First-principles data

Crystal; Case; Functional; Remark; Result
the aqueous cleavage of the B-O bond of BF2-OSi(OH)3 (a cluster model of borosilicate glass) by HF; 3 further explicit waters, etchant at 1 mol/L, associative path; r²SCAN-D4/SMD//B3LYP-D4; "this method missed its lab check; in ωB97M-V/SMD it lies below a neighboring minimum, so is no barrier from that side"; Gibbs energy of the first transition state relative to the separated reactants (B-F forms and H transfer, 25 °C) 4.6 kJ/mol
the aqueous cleavage of the Si-F bond of Si(SiH3)3-F (a cluster model of silicon after a halogen's etch) by OH⁻; 2 further explicit waters, etchant at 1 mol/L, associative path; PBE0-D3(BJ)/SMD//B3LYP-D4; "this method missed its lab check; no saddle was found, so a constrained structure stands in for it; in ωB97M-V/SMD it lies below a neighboring minimum, so is no barrier from that side"; Gibbs energy of the first transition state relative to the separated reactants (Si-O forms and H transfer, 25 °C) 36.8 kJ/mol
wet-etch step in which liquid water breaks the Si-H bond of the silicon model cluster Si(SiH₃)(OH)₂-H; pure water, 3 explicit water molecules added, via the associative pathway; LC-ωPBE-D3(BJ)/SMD//B3LYP-D4; "this method missed its lab check; in ωB97M-V/SMD it lies below a neighboring minimum, so is no barrier from that side"; Gibbs energy of the first transition state relative to the separated reactants (Si-O forms and 2 H transfers, 25 °C) 89.7 kJ/mol
aqueous cleavage of the As-O bond of As(OH)2-OAs(OH)2 (a cluster model of the native oxide of a III-V compound of As) by F⁻; associative pathway, 3 additional explicit waters, etchant concentration 1 mol/L; LC-ωPBE-D3(BJ)/SMD//B3LYP-D4; "this method missed its lab check; the vibrations don't confirm a saddle"; Gibbs energy of the first transition state relative to the separated reactants (As-F forms, 25 °C) 61.1 kJ/mol
In-Sb bond breaking by OH⁻(aq) in InSb modeled as an InCl₂(H₂O)-SbH₂ cluster; 3 extra explicit H2O, [etchant] = 1 M, hydrolysis pathway; ωB97M-V/SMD//B3LYP-D4; "this method missed its lab check; no saddle was found, so a constrained structure stands in for it; includes the metal's uptake of water; the metal may hold too few waters"; Gibbs energy of the first transition state relative to the separated reactants (In-Sb breaks, 25 °C) 75.2 kJ/mol
Si-O bond breaking by NH₂O⁻(aq) in SiO₂ modeled as a SiF₃-OSiH₃ cluster; associative pathway, 3 additional explicit waters, etchant concentration 1 mol/L; ωB97M-V/C-PCM//B3LYP-D4; "this method missed its lab check; no saddle was found, so a constrained structure stands in for it; in ωB97M-V/SMD it lies below a neighboring minimum, so is no barrier from that side"; Gibbs energy of the first transition state relative to the separated reactants (Si-N forms and H transfer, 25 °C) 32.0 kJ/mol
Si-Ge bond breaking by HF₂⁻(aq) in SiGe modeled as a Si(GeH₃)₂F-GeH₃ cluster; associative pathway, 3 additional explicit waters, etchant concentration 1 mol/L; LC-ωPBE-D3(BJ)/SMD//B3LYP-D4; "this method missed its lab check; no saddle was found, so a constrained structure stands in for it"; "Gibbs energy of the first transition state relative to the separated reactants (Si-F forms, 25 °C) 41.2 kJ/mol; Gibbs energy of the second transition state relative to the separated reactants (Si-Ge breaks, 25 °C) 87.1 kJ/mol; Gibbs energy of the third transition state relative to the separated reactants (Si-F forms and 2 H transfers, 25 °C) 76.9 kJ/mol"
Ge–O bond cleavage in Ge(OH)₃-OSi(OH)₃, a cluster model of oxidized SiGe, via acidic hydrolysis with H₃O⁺ in aqueous solution; associative pathway, 3 additional explicit waters, etchant concentration 1 mol/L; ωB97M-V/SMD//B3LYP-D4; "this method missed its lab check; in ωB97M-V/SMD it lies below a neighboring minimum, so is no barrier from that side; probably too high, as the hydronium must stay beside the bond"; "Gibbs energy of the first transition state relative to the separated reactants (Ge-O forms, 25 °C) 43.3 kJ/mol; Gibbs energy of the second transition state relative to the separated reactants (H transfer, 25 °C) 60.7 kJ/mol; Gibbs energy of the third transition state relative to the separated reactants (Ge-O breaks and H transfer, 25 °C) 63.2 kJ/mol"
Si(GeH₃)(OH)₂-H + H2O (aqueous Si-H cleavage, SiGe cluster model); pure water, 3 explicit water molecules added, via the associative pathway; PBE0-D3(BJ)/SMD//B3LYP-D4; "this method missed its lab check; in ωB97M-V/SMD it lies below a neighboring minimum, so is no barrier from that side"; Gibbs energy of the first transition state relative to the separated reactants (Si-O forms and 2 H transfers, 25 °C) 76.3 kJ/mol
rupture of the Si–O bond of SiH₂(SiH₃)-OH, a molecular model of silicon, by HF in aqueous medium; associative pathway, 3 additional explicit waters, etchant concentration 1 mol/L; ωB97M-V/SMD//B3LYP-D4; "this method missed its lab check; in ωB97M-V/SMD it lies below a neighboring minimum, so is no barrier from that side"; "Gibbs energy of the first transition state relative to the separated reactants (Si-F forms and 2 H transfers, 25 °C) 54.6 kJ/mol; Gibbs energy of the second transition state relative to the separated reactants (2 H transfers, 25 °C) 53.0 kJ/mol"
B-O bond breaking by aqueous H₃PO₄ etchant in a B(OH)F-OSi(OH)₃ cluster model of BSG (borosilicate glass); associative pathway, 3 additional explicit waters, etchant concentration 1 mol/L; ωB97M-V/C-PCM//B3LYP-D4; "this method missed its lab check; in ωB97M-V/SMD it lies below a neighboring minimum, so is no barrier from that side"; Gibbs energy of the first transition state relative to the separated reactants (B-O forms and 2 H transfers, 25 °C) 21.7 kJ/mol
the aqueous oxidation of the Si-Ge bond of SiH2(OH)-Ge(GeH3)3 (a cluster model of SiGe) by H2O2; 3 further explicit waters, etchant at 1 mol/L, multistep oxidation; r²SCAN-D4/SMD//B3LYP-D4; "this method missed its lab check; in ωB97M-V/SMD it lies below a neighboring minimum, so is no barrier from that side"; "Gibbs energy of the first transition state relative to the separated reactants (Si-O forms and 2 H transfers, 25 °C) 57.3 kJ/mol; Gibbs energy of the second transition state relative to the separated reactants (2 H transfers, 25 °C) 55.3 kJ/mol"
breaking of the germanium-hydrogen bond in GeH(SiH₃)(OH)-H (a molecular model of SiGe) by the F⁻ ion in water; associative pathway, 3 additional explicit waters, etchant concentration 1 mol/L; ωB97M-V/SMD//B3LYP-D4; "this method missed its lab check; no saddle was found, so a constrained structure stands in for it"; "Gibbs energy of the first transition state relative to the separated reactants (Ge-F forms, 25 °C) 64.7 kJ/mol; Gibbs energy of the second transition state relative to the separated reactants (Ge-H breaks, 25 °C) 148.7 kJ/mol"
the aqueous cleavage of the Si-Ge bond of SiH2(OH)-GeH3 (a cluster model of SiGe) by HF; 3 further explicit waters, etchant at 1 mol/L, associative path; r²SCAN-D4/SMD//B3LYP-D4; "this method missed its lab check; in ωB97M-V/SMD it lies below a neighboring minimum, so is no barrier from that side"; "Gibbs energy of the first transition state relative to the separated reactants (Si-F forms and 2 H transfers, 25 °C) 46.9 kJ/mol; Gibbs energy of the third transition state relative to the separated reactants (2 H transfers, 25 °C) 34.2 kJ/mol"
water attack facilitated by HF(aq) on the SiN_x model cluster SiF₃-NHSiH₃ with rupture of the Si–N bond; associative pathway, 3 additional explicit waters, etchant concentration 1 mol/L; PBE0-D3(BJ)/SMD//B3LYP-D4; "this method missed its lab check; in ωB97M-V/SMD it lies below a neighboring minimum, so is no barrier from that side; the vibrations don't confirm a saddle"; Gibbs energy of the first transition state relative to the separated reactants (Si-O forms, 25 °C) 30.1 kJ/mol
silicon–hydrogen bond scission in SiHF₂-H on reaction with OH⁻ under aqueous conditions; associative pathway, 3 additional explicit waters, etchant concentration 1 mol/L; LC-ωPBE-D3(BJ)/SMD//B3LYP-D4; "this method missed its lab check; no saddle was found, so a constrained structure stands in for it"; "Gibbs energy of the first transition state relative to the separated reactants (Si-O forms and H transfer, 25 °C) 34.0 kJ/mol; Gibbs energy of the third transition state relative to the separated reactants (Si-O forms and H transfer, 25 °C) 18.7 kJ/mol"